Calculated properties

HgPd3O6 (#65); HSE; calculated band gap 1.21 eV